When Sc_{Ti} in rutile TiO2 is calculated with r2SCAN with HSE06 band edges (remark: further charges may be stable), the E(−/+) - E_VBM is 0.04 eV.
We ran r2SCAN with HSE06 band edges on Mg_{La} in SrLaGaO4 (No. 107) (remark: further charges may be stable) and found that its zero-phonon line energy E_ZPL for capture of an electron by the defect with charge 0 is 3.20 eV, its structural relaxation energy after a defect of charge 0 captures an electron is 0.98 eV, its avg. phonon energy (e⁻ capture at q = 0) is 45 meV, its Huang–Rhys factor S (lower bound, electron capture, q = 0) is 22.1, its classical NMP barrier (e⁻ capture, initial charge state 0) is 1.25 eV and its emission maximum assuming radiative electron capture by a center of charge 0 is 2.22 eV.
We ran r2SCAN with HSE06 band edges on Ge on Zn's site in Zn2GeSiN4 (P21) (site 2a at 0.41 0.5 0.88, in equilibrium with the phases into which the crystal would decompose) and found that its defect formation energy at the valence band maximum (q = +2) is -2.89 eV and its defect formation energy at the valence band maximum (q = 0) is 3.71 eV.
We ran HSE on La_{Sr} in SrCu2GeSe4 (No. 40) (remark: further charges may be stable) and found that its E(−/+) - E_VBM is 1.62 eV and its E_CBM - E(−/+) is 0.08 eV.
We ran HSE on a (111)-oriented surface of Ba2LaTaO6 (No. 12) (O-terminated, with O and O beneath, from the bulk band edges) and found that its electron affinity is 1.2 eV.
We ran HSE on Ga on Si's site next to Ga on Si's site in α-quartz SiO2 (P3221) and found that its binding energy (isolated defects minus complex) for EF = Ev + Eg/2 is -1.22 eV, its binding energy (isolated defects minus complex) for n-type limit, EF = Ec is -1.22 eV and its binding energy (isolated defects minus complex) for neutral defects is 0.84 eV.
We ran r²SCAN on a (10-11)-oriented surface of Co2Ir3 (No. 166) (Co-terminated, with Co beneath and, on the other side, Ir-terminated, with Ir and Ir beneath) and found that its average surface energy of the two slab faces is 2.77 J m⁻² and its azimuthally averaged mean surface stress (tensile > 0) is 1.6 N/m.
We ran r²SCAN on diffusion of O-site S via O vacancies in Y2O3 (No. 206) (bixbyite, 2+ charge state) and found that its E_mig for 3D diffusion is 2.77 eV.
When the V_{Si}–Cl_{C} pair in 4H-SiC is calculated with HSE (remark: v_Si can rearrange into a lower defect), the binding energy (isolated defects minus complex) for p-type limit, EF = Ev is 3.31 eV, the binding energy (isolated defects minus complex) for EF = Ev + Eg/2 is 5.40 eV and the binding energy (isolated defects minus complex) for neutral defects is 7.50 eV.
When Sn_{Bi} in orthorhombic BiSbSe3 (No. 62) is calculated with r2SCAN+rVV10 with HSE06 band edges (remark: further charges may be stable), the zero-phonon line energy E_ZPL for capture of an electron by the defect with charge 0 is 0.85 eV, the structural relaxation energy after a defect of charge 0 captures an electron is 0.23 eV, the avg. phonon energy (e⁻ capture at q = 0) is 17 meV, the Huang–Rhys factor S (lower bound, electron capture, q = 0) is 13.6, the classical NMP barrier (e⁻ capture, initial charge state 0) is 0.42 eV and the emission maximum assuming radiative electron capture by a center of charge 0 is 0.62 eV.
We ran r²SCAN on a (10-14)-oriented surface of Ge2TeSe (No. 166) (Ge2TeSe-terminated, with Ge2TeSe beneath) and found that its isotropic part of the surface stress tensor (positive for tension) is -1.1 N/m.
We ran r2SCAN+rVV10 on the (10-4) surface of ReO2F3 (P21/c) (ending in OF (out of ReO2F2) over ReOF (out of ReO2F2) and F) and found that its change in distance of the outermost O atoms from the slab midplane on relaxation is -0.02 Å and its change in distance of the outermost F atoms from the slab midplane on relaxation is 0.01 Å.
When Mg_{Na} in NaLi3SiO4 (No. 88) is calculated with r2SCAN with HSE06 band edges (remark: further charges may be stable), the unpaired electron number in the q = +1 state is 0.00 and the unpaired electron number in the q = 0 state is 1.
When a (010)-oriented surface of YPdSi (No. 59) (Pd-terminated, with Si beneath and, on the other side, terminated by 2 Y, with Pd beneath) is calculated with r²SCAN, the average surface energy of the two slab faces is 1.69 J m⁻² and the azimuthally averaged mean surface stress (tensile > 0) is 1.7 N/m.
We ran r²SCAN on a (001)-oriented surface of MoCoB (No. 62) (Co-terminated, with B beneath) and found that its surface energy γ is 3.7 J m⁻².
When the (11-1) surface of Ga(SO4)F (C2/c) (ending in O over S, O and 2 O, from the bulk band edges) is calculated with HSE, the electron affinity is 5.3 eV.
We ran r²SCAN on a (110)-oriented surface of La5Ge2C2 (No. 55) (La-terminated, with Ge beneath) and found that its work function is 2.4 eV.
When a (312)-oriented surface of Ta4Rh5Sb5 (No. 82) (terminated by Sb (out of RhSb), with Ta2Rh3Sb (out of Ta4Rh4Sb4) and RhSb beneath, from the bulk band edges) is calculated with r²SCAN, the ionization potential (IP) is 4.8 eV.
When neutral V_{As} in GeAs4Te7 (No. 164) (2d position, fractional coordinates 1/3, 2/3, 0.16, arsenic-rich environment) is calculated with r2SCAN+rVV10, the unrelaxed defect formation energy is 0.91 eV.
We ran r²SCAN on the (211) surface of NaYTiO4 (Pbcm) (ending in O (out of Na2O) over 2 Na (out of Na2O) and 2 O, from the bulk band edges) and found that its ionization potential (IP) is 6.1 eV.
When a (100)-oriented surface of Ca7CuPt2O12 (No. 5) (terminated by half a plane of O, with half a plane of O and 2 Ca beneath, from the bulk band edges) is calculated with r²SCAN, the electron affinity is 4.3 eV.
We ran r2SCAN with HSE06 band edges on Mg on Al's site in Sr6Y2Al4O15 (C2) (site 4c at 0.19 0.05 0.76, in the growth that favours it most) and found that its defect formation energy at the valence band maximum (q = +1) is 1.00 eV, its defect formation energy at the valence band maximum (q = 0) is 1.71 eV and its defect formation energy at the valence band maximum (q = -1) is 3.05 eV.
When V_{Te} in β-TeO3 (Δμ from equilibrium with the host's decomposition products) is calculated with r2SCAN with HSE06 band edges, the defect formation energy at the valence band maximum (q = +4) is 0.80 eV, the defect formation energy at the valence band maximum (q = +3) is 2.13 eV, the defect formation energy at the valence band maximum (q = +2) is 3.94 eV, the defect formation energy at the valence band maximum (q = +1) is 6.11 eV and the defect formation energy at the valence band maximum (q = -3) is 17.53 eV.
When As vacancy in RuAsSe (P21) (site 2a at 0.35 0.63 0.38) is calculated with r2SCAN with HSE06 band edges (remark: further charges may be stable), the zero-phonon line for hole capture in charge state -1 is 0.91 eV, the relaxation energy for hole capture in charge state -1 is 0.06 eV, the emission peak energy for radiative hole capture in charge state -1 is 0.85 eV and the luminescence band width at 300 K for capture of a hole by the defect with charge -1 is 0.13 eV.
We ran r²SCAN on a (111)-oriented surface of half-Heusler MnCuSb (Mn-terminated, with Cu beneath and, on the other side, Sb-terminated, with Cu beneath) and found that its average surface energy of the two slab faces is 1.04 J m⁻² and its azimuthally averaged mean surface stress (tensile > 0) is 1.2 N/m.
We ran r²SCAN on the (010) surface of La2MgTiO6 (P21/c) (ending in 2 O over La) and found that its surface energy γ is 1.3 J m⁻².
When a (010)-oriented surface of VAu5 (No. 65) (terminated by 2 Au, with VAu beneath) is calculated with r²SCAN, the isotropic part of the surface stress tensor (positive for tension) is 2.0 N/m.
When N_{O} in Ge2ON2 (No. 36) (Δμ from equilibrium with the host's decomposition products) is calculated with r2SCAN with HSE06 band edges, the formation energy (EF = Eg/2) is 2.16 eV.
We ran r2SCAN+rVV10 with HSE06 band edges on C vacancy in C10Cl8 (P21/c) (site 4e at 0.34 0.06 0.3) and found that its unpaired electron number in the q = -1 state is 1.
When a (10-11)-oriented surface of Y10IrAl3 (No. 194) (Y-terminated, with 2 Al beneath) is calculated with r²SCAN, the work function is 3.2 eV.
We ran r2SCAN with HSE06 band edges on Al_{Mg} in Cu2MgSiS4 (No. 31) and found that its unpaired electron number in the q = +1 state is 0.00, its unpaired electron number in the q = 0 state is 1, its unpaired electron number in the q = -1 state is 0.00 and its unpaired electron number in the q = -3 state is 0.00.
When interstitial As in CuAu-ordered Ga2SbAs (P-4m2) is calculated with r2SCAN+rVV10 with HSE06 band edges, the zero-phonon line for hole capture in charge state -1 is 0.34 eV, the relaxation energy for hole capture in charge state -1 is 0.15 eV, the average vibrational quantum for hole capture by a center of charge -1 is 18 meV, the lower bound on the Huang–Rhys factor S for hole capture in charge state -1 is 8.5 and the classical energy barrier for hole capture by multiphonon emission at charge -1 is 0.06 eV.